Computed values

Crystal	Symmetry	Theory	Remark	Result
Cs3PaS6Sn2	No. 12	r²SCAN+rVV10	-	Vzz at the Pa nucleus 19.8 ×10²¹ V/m²; ηQ(Pa) 0.12; Vzz at the Sn nucleus -0.96 ×10²¹ V/m²; ηQ(Sn) 0.67
TaNbVRu	F-43m	r2SCAN	-	calculated band gap with SOC 0.00 eV
Ga2Sr2Zn3	No. 12	r2SCAN	-	unscreened Drude plasma energy 4.04 eV; lowest of the three principal unscreened plasma energies 2.55 eV; lowest plasmon energy 10.91 eV; LSPR quality factor −ε′/ε″ (λ = 633 nm) 0.50; solar energy absorption of an opaque layer 41 %; daylight transmittance of a 10 nm film 38 %
Ni4Pt4V	No. 1	r2SCAN	-	average volume of vanadium atoms by Bader partitioning 8.9 Å³; average volume of nickel atoms by Bader partitioning 10.5 Å³; average volume of platinum atoms by Bader partitioning 16.6 Å³
TiPdAl5	P4/mmm	r2SCAN	-	bulk modulus B0 118 GPa
Fe3Ni12V	No. 123	r2SCAN	-	average partial charge on vanadium by Bader partitioning 1.16 e; average partial charge on iron by Bader partitioning 0.53 e; average partial charge on nickel by Bader partitioning -0.23 e
copper(I) dicyanamide	No. 63	r²SCAN with spin–orbit coupling	-	Eg (r2SCAN+SOC) 2.30 eV
YAu3	P63/mmc	r2SCAN	-	Vzz at the Y nucleus -2.41 ×10²¹ V/m²; ηQ(Y) 0.00
Nb3V	No. 225	r2SCAN	-	ratio of absorption cross-section to particle volume for a small sphere suspended in water at wavelengths of 400 to 700 nm 12 μm²/μm³; ratio of absorption cross-section to particle volume for a small sphere suspended in water at wavelengths of 700 to 1350 nm 3.9 μm²/μm³
AgBr4NaRb2	No. 74	HSE06	-	calculated Eg (direct) 4.09 eV; calculated band gap with SOC 3.92 eV
B10CaGd2O19	No. 5	r2SCAN	-	formation energy per atom -2.90 eV/atom
MnTe4Ti	No. 164	r²SCAN+rVV10	-	net spin moment 0.52 Bohr magnetons per atom
Fe2Na4O12P3	No. 167	r²SCAN+U	-	number of electrons in occupied 3d states per Fe atom 5.9; occupied Fe 3d band center relative to the valence band maximum -5.73 eV; number of electrons in occupied 3p states per P atom 1.1; occupied P 3p band center relative to the valence band maximum -6.92 eV; number of electrons in occupied 2p states per O atom 5.1; occupied O 2p band center relative to the valence band maximum -4.67 eV
AuCaP	No. 194	r2SCAN	metallic, and in good metals electrons carry most of the heat	ratio of bulk modulus to shear modulus 1.98; longitudinal elastic wave velocity (vl) 4.27 km/s; transverse speed of sound 2.35 km/s; average sound speed v_avg 2.62 km/s; T_Debye 283 K; amorphous limit of the lattice thermal conductivity 0.66 W m⁻¹ K⁻¹
Tl2HgNp3O12	C2/m	r²SCAN shifted to the HSE06 gap	-	calculated absorption threshold measured from the band-gap energy 0.62 eV; threshold energy for direct absorption of 10 per micrometer 3.74 eV; direct optical absorption coefficient α at λ = 589 nm 0.00 per μm; ideal solar conversion efficiency of a 0.5 micron thick PV cell without phonon-assisted absorption 2.3 %
AgAuCaSi2	No. 119	r2SCAN	-	average partial charge on calcium by Bader partitioning 1.43 e; average partial charge on silver by Bader partitioning -0.30 e; average partial charge on gold by Bader partitioning -0.94 e; average partial charge on silicon by Bader partitioning -0.10 e
BaF8GdNa2	No. 119	r2SCAN	-	formation energy per atom -3.43 eV/atom
F2KLi	No. 129	r2SCAN	-	energy spacing of the two uppermost valence bands 0.00 eV
As2GePSc4	No. 10	r2SCAN	-	resistivity–mean free path product along the worst axis 35.7 ×10⁻¹⁶ Ω m²
Mn4Co2GeSi	P-4m2	r2SCAN	-	average volume of manganese atoms by Bader partitioning 10.8 Å³; average volume of cobalt atoms by Bader partitioning 12.1 Å³; average volume of germanium atoms by Bader partitioning 15.0 Å³; average volume of silicon atoms by Bader partitioning 13.7 Å³
C3Mo2Sc4Si3	No. 15	r2SCAN	-	resistivity–mean free path product along the worst axis 49.0 ×10⁻¹⁶ Ω m²
Y2AgC	R-3m	r2SCAN	-	volume magnetization μ0M 0.10 T; DOS spin polarization at EF 60 %
SrPuF5	C2/c	r2SCAN	-	density of states effective mass for electrons 18 m₀; NC (300 K) 2e+21 cm^-3; energy separation to the next conduction band of the same spin 0.14 eV; mh 37 m₀; hole DOS mass mdh 21 m₀; valence-band effective DOS at room temperature 2.4e+21 cm^-3
Ag2BiI6Na	No. 146	r²SCAN+rVV10	-	average partial charge on sodium by Bader partitioning 0.86 e; average partial charge on silver by Bader partitioning 0.40 e; average partial charge on bismuth by Bader partitioning 1.21 e; average partial charge on iodine by Bader partitioning -0.48 e
Co2FeCl6	Ibam	r²SCAN+U+rVV10	-	average partial charge on cobalt by Bader partitioning 1.22 e; average partial charge on iron by Bader partitioning 1.33 e; average partial charge on chlorine by Bader partitioning -0.63 e
CrO5Y2	No. 62	r²SCAN+U	-	shear modulus μ 71.0 GPa; Young modulus 183 GPa; Poisson's ratio σ 0.29; density 4.91 g/cm^3; K 142 GPa; universal anisotropy 0.27
V(BF4)2	C2/c	r²SCAN+U shifted to the HSE06 gap	-	threshold energy for direct absorption of 1 per micrometer 8.96 eV; calculated absorption threshold measured from the band-gap energy 3.68 eV; threshold energy for direct absorption of 10 per micrometer 10.75 eV; direct optical absorption coefficient α at λ = 589 nm 0.00 per μm; ideal solar conversion efficiency of a 0.5 micron thick PV cell without phonon-assisted absorption 0.0 %
CoNb2S6	No. 2	r²SCAN+rVV10	-	volume 19.0 Å3/atom
GeMg4Sn	No. 166	HSE06	-	calculated energy band gap 0.27 eV
S3ScY	No. 62	r2SCAN	-	average volume of yttrium atoms by Bader partitioning 14.7 Å³; average volume of scandium atoms by Bader partitioning 9.8 Å³; average volume of sulfur atoms by Bader partitioning 27.3 Å³
Ca2Au9Bi	R-3m	r2SCAN	-	average partial charge on calcium by Bader partitioning 1.46 e; average partial charge on gold by Bader partitioning -0.36 e; average partial charge on bismuth by Bader partitioning 0.35 e
Br6Cu2Fe	No. 15	r²SCAN+U+rVV10	-	formation energy per atom -0.50 eV/atom